Simulation summary

Q: What does r2SCAN+rVV10 give for trisilylamine adsorbed on bare hexagonal La2O3(0001) (coverage 0.83 per nm², intact)?
A: The deformation energy of the surface is 1.38 eV, the deformation energy of the adsorbate is 5.08 eV, the interaction energy of the deformed adsorbate and surface is -7.85 eV and the nonlocal dispersion term of the adsorption energy is -0.59 eV.